## m-zirconia, germanium–fluorine defect pair (Ge(Zr)–F(O)), charge 0, spin 1/2, on the O site with 3 Zr at a mean 2.09 Å, about C1 symmetry
DD-PBE0 on HSE06 geometries results
remark: this charge is never the stable one
net spin on all the F atoms: 0.04 electrons
net spin on all the Ge atoms: 0.47 electrons
net spin on all the O atoms: 0.44 electrons
net spin on all the Zr atoms: 0.05 electrons